lithium thorium copper phosphide LiThCuP2 (P3m1) by r2SCAN -> ε(0) 22.7
cesium indium telluride CsInTe2 (I4/mcm) by r2SCAN+rVV10 -> ε(0) 8.8
Pb2PoTe (R-3m) by r2SCAN+rVV10 -> ε(0) 433.6
magnesium gallium iodide MgGa2I4 (C2/m) by r2SCAN+rVV10 -> ε(0) 15.1
calcite-type GaBO3 (R-3c) by r2SCAN -> ε(0) 9.9
delafossite CuInO2 (R-3m) by HSE06 -> ε(0) 7.7
CsBi5S8 (C2/m) by r2SCAN+rVV10 -> ε(0) 52.0
AgScS2 (C2221) by r2SCAN+rVV10 -> ε(0) 18.1